Computed values

Formula, Symmetry, Case, Theory, Remark, Result
ordered Rb0.5Cs0.5InSe2, P-6m2, -, r2SCAN, without LO-TO splitting, highest phonon wavenumber at q = 0 (without LO–TO splitting) 207 cm⁻¹
Y2B2O4SeS, Cm, -, LDA, doubtful: it includes the strain energy of another functional's geometry, formation enthalpy -2.7 eV per atom
TiNbGe4 (titanium niobium germanide), F222, -, HISS, -, volume per atom 16 A^3/atom
SnGe4Si, Imm2, pressurized to 3 GPa, PBEsol, -, lowest ω_opt(Γ) (< 0 if imaginary) 53.74 cm⁻¹
LaCoPoO6, P312, -, WC, -, calculated minimum direct band gap 1.075 eV
HfNbTi2N2 (hafnium niobium titanium nitride), Pm, -, r2SCAN, -, Nb-site bond length averaged over the 3 nearest neighbours 2.183 Å
ScCu2YO4 (scandium copper yttrium oxide), P-3m1, fixed ScCu2InO4 cell, r2SCAN, -, mean nearest-neighbor separation 1.893 Å; Y-site bond length averaged over the 6 nearest neighbours 2.202 Å
ordered In0.25Al0.75As0.75P0.25, Pm, -, PET-MAD-S 1.6 (machine-learned potential), -, volume per atom 24 A^3/atom